crystal, space group, case, functional, remark, result, measured
NaAcPb2S4, Cccm, -, PET-OMat-S+D3(BJ) (machine-learned potential), -, formation energy -1.24 eV atom⁻¹, -
Hf4CO, Cmmm, -, DFT (LDA), doubtful: it includes the strain energy of another functional's geometry, formation energy -1.37 eV atom⁻¹, -
Nb11Ru, Immm, "under uniaxial strain of +3% in the [010] direction, other dimensions fixed", DFT-r2SCAN, -, average nearest-neighbor distance 2.814 Å; min. Nb–1NN distance 2.791 Å; maximum distance from Nb to its first-shell neighbors 3.482 Å, -
CoAg2Cu, P4/mmm, lattice fixed to that of CoPt2Cu, DFT-PBEsol, -, average DOS within approximately ±0.2 eV of the Fermi level 0.903 states/eV per atom; DOS spin polarization near E_F -71.85 %; Hill-averaged shear modulus G_H 58.24 GPa; Hill-averaged Young's modulus 158.8 GPa; elastic stiffness constant C11 265.2 GPa; elastic stiffness constant C12 134.8 GPa, -
Pd20AgAu3, I4/mmm, -, DFT-r2SCAN, -, lattice parameter a 5.565 Å; unit-cell parameter c 23.75 Å; density 12.76 g/cm³; average nearest-neighbor distance 2.762 Å; min. Ag–1NN distance 2.783 Å; maximum distance from Ag to its first-shell neighbors 2.851 Å, -
chalcopyrite cadmium tin arsenide, I-42d, "biaxial ε_∥ = +1.5%, (001) plane", PET-OMat-S (machine-learned potential), -, average volume per atom 30.0 Å³ per atom, -
Mg2AlVO6, R3, -, TM, -, m_h* (harmonic average over directions) 1.361 m0, -
In3NbP2Cl2, Fmm2, -, DFT (LDA), doubtful: it includes the strain energy of another functional's geometry, formation energy -0.37 eV atom⁻¹, -
FeB-type titanium monosilicide, -, -, DFT-r2SCAN, -, computed energy gap 0.00 eV, "band gap = 0 eV (metallic, no gap)"
UCdO4, R-3m, +1.5% biaxial strain in the (0001) plane, r²SCAN+SOC, -, m_h* (harmonic average over directions) 1.622 m0; E_strain 3.622 meV per atom; mean in-plane normal stress in the tension-positive convention 2.997 GPa, -
Mn4Co2SiGe, P-4m2, -, HLE17, -, magnetic moment per atom 1.99 μ_B/atom, -
La2Rh4CoBi3, P-4m2, -, N12, -, average volume per atom 21.4 Å³ per atom, -
In2Ga3Al3As8, P3m1, -, PET-OMat-S (machine-learned potential), -, bulk modulus B_0 59 GPa, -
NiCo2HfO6, R3, "biaxial ε_∥ = +1.6%, (0001) plane", DFT-HSE06, -, electron effective mass m* 1.37 m0, -
TaPt3Se8, C2/m, at p = 4 GPa, HSE06+D3(BJ), -, average volume per atom 19.1 Å³ per atom, -
Nb3Co2Cu, P4/mmm, -, DFT-PBEsol, -, average volume per atom 13.9 Å³ per atom, -
Al8N4AsP3, Cm, +2.25% uniaxial strain along [010], DFT-r2SCAN, -, average volume per atom 15.0 Å³ per atom, -
SrCa2Pd9, R-3m, -, DFT-PBEsol, -, computed energy gap 0.00 eV, -
AuAgSn4, C2/m, -, DFT-PBEsol, doubtful, average DOS within approximately ±0.4 eV of the Fermi level 0.392 states/eV per atom; E − E(Imma) -2.69 meV per atom, -
AsS2, P63/mmc, -, r²SCAN+D3(BJ), doubtful: it relaxed to a cell whose proportions differ from the given one's by over 8%, formation energy 0.27 eV atom⁻¹, -
Re5Al, Cmmm, -, MS-B86bl, -, average volume per atom 14.5 Å³ per atom, -
Hg3SeTe2, I-4m2, at p = 2 GPa, Stillinger-Weber (force field), -, average volume per atom 30.5 Å³ per atom, -
CuAsSe4, C2/c, -, MS-B86bl, doubtful: it includes the strain energy of another functional's geometry, E − E(C2/m) -23.38 meV per atom, -
Ca2IrZnC, P4/mmm, at p = 10 GPa, DFT (LDA), -, average DOS within approximately ±0.2 eV of the Fermi level 0.442 states/eV per atom, -